DFT results

1. Ir3FeLa2P4 (P-4m2): r2SCAN computed band gap 0.00 eV